Computed values

ScTa<sub>3</sub>Mn<sub>8</sub> [Cm]
functional: r2SCAN meta-GGA
Mn–Mn nearest-neighbor distance: 2.38 Å
d<sub>NN</sub>(Ta–Mn): 2.80 Å
d<sub>NN</sub>(Sc–Mn): 2.84 Å

Np2Pt2In [P4/mbm]
functional: r2SCAN meta-GGA
d<sub>NN</sub>(Np–Pt): 2.89 Å
d<sub>NN</sub>(Pt–In): 3.03 Å

BaNb<sub>2</sub>O<sub>6</sub> [C2/m]
functional: r2SCAN meta-GGA
d<sub>NN</sub>(Nb–O): 1.81 Å
d<sub>NN</sub>(Ba–O): 2.66 Å

YAlSe<sub>3</sub> [Ama2]
functional: r2SCAN+rVV10
d<sub>NN</sub>(Al–Se): 2.34 Å
d<sub>NN</sub>(Y–Se): 2.78 Å

RaNi<sub>4</sub>O<sub>8</sub> [R-3m]
functional: r2SCAN+U
d<sub>NN</sub>(Ni–O): 1.87 Å
d<sub>NN</sub>(Ra–O): 2.76 Å

ordered Ba<sub>0.5</sub>Ca<sub>0.5</sub>ZnGe [P-3m1]
functional: r2SCAN meta-GGA
d<sub>NN</sub>(Zn–Ge): 2.51 Å
d<sub>NN</sub>(Ca–Zn): 3.17 Å
d<sub>NN</sub>(Ba–Ge): 3.49 Å

KTl<sub>2</sub>Sc<sub>3</sub>F<sub>12</sub> [R-3m]
functional: r2SCAN meta-GGA
d<sub>NN</sub>(Sc–F): 1.97 Å
d<sub>NN</sub>(Tl–F): 2.55 Å
d<sub>NN</sub>(K–F): 2.79 Å

TlGdP<sub>2</sub>Se<sub>6</sub> [P2<sub>1</sub>]
functional: r2SCAN+rVV10
d<sub>NN</sub>(P–Se): 2.13 Å
d<sub>NN</sub>(Gd–Se): 2.99 Å
d<sub>NN</sub>(Tl–Se): 3.23 Å